DFT results

* Au3GaAl2 intermetallic [P2_1/m], neutral gold-site vacancy (next to 3 Al, 3 Au and 3 Ga), 24-atom cell: r²SCAN D(E) averaged from about 0.4 eV below to about 0.4 eV above EF 0.275 states/eV per atom
* aluminum [I4/mmm], substitutional iridium, 3.12% Ir: HSE D(E) averaged from about 0.4 eV below to about 0.4 eV above EF 0.342 states/eV per atom
* beta-strontium disilicide, strontium-site zirconium, 1 in 10: GGA-PBEsol D(E) averaged from about 0.4 eV below to about 0.4 eV above EF 0.307 states/eV per atom
* RhCo2Ni3Al6 intermetallic [P4mm], rhodium-site iridium, 1 in 4: r²SCAN D(E) averaged from about 0.4 eV below to about 0.4 eV above EF 0.393 states/eV per atom, spin polarization near EF 6.56 %, maximum local spin moment 0.713 Bohr magnetons
* ScZrNi2 intermetallic [Fm-3m], neutral zirconium-on-nickel antisite defect, 32-atom cell: WC D(E) averaged from about 0.4 eV below to about 0.4 eV above EF 1.004 states/eV per atom
* BaScB2O6 [R-3], boron-site silicon, 1 in 8: HSE D(E) averaged from about 0.4 eV below to about 0.4 eV above EF 0.311 states/eV per atom
* LaVN2 [P31], O substituting for N, 1 in 18: LDA D(E) averaged from about 0.4 eV below to about 0.4 eV above EF 0.611 states/eV per atom
* Sc2Pd2Pb [P4/mbm], neutral Pb vacancy, 30-atom cell: vdW-DF-C09 D(E) averaged from about 0.4 eV below to about 0.4 eV above EF 0.614 states/eV per atom
* Ta5Pd2 [I4/mmm], Hf substituting for Ta (next to 5 Pd and 9 Ta), 1 in 25: GGA-PBEsol D(E) averaged from about 0.4 eV below to about 0.4 eV above EF 0.845 states/eV per atom
* Ta5NbC6 [P-3m1]: HSE D(E) averaged from about 0.4 eV below to about 0.4 eV above EF 0.244 states/eV per atom
* hafnium selenide (Hf2Se3) [R-3]: r²SCAN D(E) averaged from about 0.4 eV below to about 0.4 eV above EF 0.387 states/eV per atom
* zirconium titanium nitride (Zr4Ti3N7) [P-1]: GGA-PBEsol D(E) averaged from about 0.4 eV below to about 0.4 eV above EF 0.373 states/eV per atom
* TaSe2 [P-6m2], Sb substituting for Se (site 3 of 4), 1 in 24: rVV10 D(E) averaged from about 0.4 eV below to about 0.4 eV above EF 0.722 states/eV per atom
* Sr4ZnIn intermetallic [P4/mmm], neutral boron interstitial defect, 24-atom cell: HSE D(E) averaged from about 0.4 eV below to about 0.4 eV above EF 0.647 states/eV per atom
* iridium platinum palladium germanide (IrPtPd4Ge8) [P-1]: rMS-RPBEl D(E) averaged from about 0.4 eV below to about 0.4 eV above EF 0.316 states/eV per atom
* PtCu3 intermetallic [P6_3/mmc], platinum-site gallium, 25% Ga: r²SCAN D(E) averaged from about 0.4 eV below to about 0.4 eV above EF 0.331 states/eV per atom